PBEsol ΔSCF on r2SCAN+rVV10 geometries predicts that an O atom (bonded to C, and to Ir of the surface) of intact adsorbed HCOOH on uncovered (111) face of iridium (at a coverage of 0.98/nm²) (remark: not checked against measurements) has an O 1s CLS vs. C-bonded O in gas-phase HCOOH (WF of the adsorbate-free surface added) of -1.06 eV.